Within the study of a defect (r2SCAN, against HSE06's band edges), interstitial F in pyrochlore scandium pyrogermanate is found to have a ΔH_f of the defect at E_F = E_VBM + E_g/2 in its most favorable growth limit of 2.49 eV and an interstitial E_f at E_F = E_g/2 (elemental chemical potential) of -0.50 eV.